Simulation summary

[PBEsol+SOC] HfPtAl (P-62m): volume = 17.1 Å³ per atom
[SOGGA] Ag2ClF2 (Fddd), substitutional Se on the Cl site (Se_Cl), 1 out of 6: density of states within about 0.4 eV of the Fermi level = 0.530 states/eV per atom
[PBEsol] Bi4Sn2In5 (P2/m) (remark: without LO-TO splitting): highest zone-center phonon = 120 cm⁻¹
[r2SCAN] IrSrO4 (C2/c): volume = 14.9 Å³ per atom
[HSE03] TaBa2RbO5 (Immm), (100)-oriented surface, d_slab = 8.1 Å: electron affinity = 0.90 eV
[r2SCAN] Ag3AsS4 (Pmn2_1), substitutional Cu on the As site (Cu_As), 1 out of 4: lattice constant a = 7.822 Å, lattice constant b = 6.834 Å, lattice constant c = 6.671 Å, mean distance from the doped site to its 4 nearest neighbours = 2.203 Å, change in volume per atom = -1.431 %
[PBEsol] GaZn2La3 (Cmmm): density of states within about 0.2 eV of the Fermi level = 1.075 states/eV per atom, shear modulus (Hill average) = 24.53 GPa, Young's modulus (Hill average) = 63.84 GPa, Poisson's ratio (Hill average) = 0.301, longitudinal speed of sound in a polycrystal = 3.570 km/s, transverse speed of sound in a polycrystal = 1.905 km/s
[r2SCAN] ZrLaAs (P4/nmm), (001)-oriented surface, d_slab = 8.2 Å: density of states within about 0.2 eV of the Fermi level = 1.307 states/eV per atom